Computed values

Calculations on ordered Sn1.5Ge0.5SiN4 (R3m) with r²SCAN yield a unit cell dimension a of 5.998 Å and a lattice constant c of 14.73 Å.